Computed values

## wurtzite Al0.75Sc0.25N with Ga on 16.7% of the cation sites, (0001) film at +1% biaxial strain, one quasi-random Al28Sc12Ga8N48 cell
DFT (LDA) results
remark: not checked against measurements
ε⊥^S (static, E ⊥ c): 9.83
static relative permittivity εr along c at constant strain: 13.18

## α-Al2O3 (R-3c), F incorporated on the O sublattice neighboring Mg incorporated on the Al sublattice, most favourable atomic arrangement for each defect charge
HSEsol results
remark: the pair may not be bound; not checked against measurements
relaxation volume in charge state -2 with the Fermi level at the valence band maximum: 10.8 Å³
trace of the relaxation volume tensor for q = -2, EF at the CBM: -5.1 Å³
strain derivative of the defect formation energy, dE_f/dε, for biaxial tension in the (001) plane, q = -2, EF at the VBM: -493 meV/%
lowest slope of formation energy vs. tensile strain among defect orientations, uniaxial stress along [100], charge -2, Fermi level at the valence band maximum: -192 meV/%
max. dE_f/dε over orientations (uniaxial stress ∥ [100], tensile ε > 0, q = -2, EF = E_VBM): -156 meV/%

## Au_5/O-TiN(111) (full O layer on the next N sites), best structure from the search, no reaction with the substrate
DFT-PBEsol results
remark: the same calculation in r2SCAN+rVV10 missed its lab check; a larger cell may hold a lower, longer shape; rests on an intact structure that is metastable against reacting with the surface; an idealized termination
Eb/n relative to isolated adatoms (positive = attractive): 1.75 eV
adatom detachment energy (one atom, final state an isolated adatom): 2.60 eV
fragmentation energy into adsorbed clusters of 3 and 2 atoms: 1.93 eV

## gaseous Sn(EtCp)2
PBE0-D3(BJ) results
shortest centre–ligand Sn–C bond length: 2.531 angstrom
longest center-to-ligand Sn-C distance: 2.878 angstrom
intrinsic atomic orbital charge on the central Sn: 0.73 e
q(Sn) of the central atom from Bader analysis: 1.01 e

## lone Ru adatom at an A-type step edge on the Ru(0001) surface
DFT-PBEsol results
first-neighbor distance to Ru at the foot of the step: 2.45 angstrom
net Bader charge at the bottom of the step: -0.04 e
Hirshfeld spin moment, absolute value, at the step's foot: 0.00 μ_B

## aqueous conversion of [ReO2(O2)(OH)(H2O)] (roughly octahedral, singlet, ligand bound by 2 O) to [ReO3(HO2)(H2O)] (trigonal bipyramidal, singlet, ligand bound by 1 O, protonated at O), balanced by liquid water; ligand, in any protonation state: peroxide
LC-ωPBE-D3(BJ)/SMD//B3LYP-D4 with no outer waters results
remark: not checked against measurements
standard free energy change ΔG° at 25 °C: 9.3 kJ mol⁻¹

## amorphous oxide of In and Zn in the atomic ratio 2:1, In atom (bonded to 5 O; 3.29 Å from the defect) at interstitial H (charge -1; as a hydroxyl; nearest metals Zn at 2.5 Å, Zn at 2.6 Å, In at 2.6 Å, In at 2.6 Å and In at 2.8 Å)
DFT-r2SCAN results
remark: such values missed their lab check, which had only other elements; a learned potential made the glass; it may ionize in a larger cell; metals trap two of the electrons, and in HSE06 such forms are almost never as stable as charge +1; includes a lasting rearrangement of the glass
¹¹⁵In quadrupolar coupling constant C_Q: 89 MHz
EFG tensor asymmetry: 0.41

## C in place of one N atom 2.4 Å below the N-terminated ε-TaN(10-11) surface
rev-vdW-DF2 results
height of the carbon atom over the uppermost atoms of the pristine surface: -2.33 angstrom
off-site relaxation distance of carbon: 0.04 angstrom
C–Ta nearest-neighbour distance: 2.04 angstrom
QTAIM charge of C: -1.60 e
maximum host-atom displacement: 0.04 angstrom

## In-Ga-Zn oxide (amorphous, 4:1:1 metal atomic ratio), O atom (bonded to 2 In and 1 Ga; 3.47 Å from the defect) at an O vacancy (charge 0; the missing O was bonded to 2 In and 1 Ga; nearest metals In at 1.6 Å, In at 1.8 Å, Ga at 2.8 Å, In at 3.2 Å and In at 3.9 Å)
LAK on r²SCAN geometries results
remark: such values missed their lab check; a learned potential made the glass; includes a lasting rearrangement of the glass
electric quadrupole coupling constant C_Q of the O-17 nucleus: 4.47 MHz

## freestanding (100)-oriented rutile SnO2 (P42/mnm) film 6 cation layers thick, no adsorbates
r²SCAN+rVV10 results
remark: not checked against measurements
surface energy σ (mean of both faces): 1.68 J/m²
relative energy E_rel (bulk P42/mnm rutile = 0): 531.7 meV per cation
unsigned vacuum potential jump ΔV_vac between opposite faces: 0.00 eV

## zinc-blende SiC, H in an interstitial position neighboring H in an interstitial position, most favourable atomic arrangement for each defect charge
DD-r²SCAN results
remark: not checked against measurements
relaxation volume ΔV_rel of the 0 charge state: 8.2 Å³
minimum dE_f/dε over defect orientations for biaxial tensile strain in the (001) plane, charge state 0: -168 meV/%
largest (most positive or least negative) strain derivative of the formation energy among defect orientations, (001) biaxial tension, q = 0: -150 meV/%
strain derivative of the defect formation energy for uniaxial stress along [110] (tensile strain positive), charge state 0, minimum over defect orientations: -131 meV/%
dE_f/dε for uniaxial stress ∥ [110] (ε > 0 in tension, q = 0, max. over orientations): -47 meV/%

## gas-phase dissociation Hf(MeCp)Me → HfMe + MeCp
PBE0-D3(BJ)//ωB97X-D3(BJ) results
remark: not checked against measurements
BDE(0 K): 4.31 eV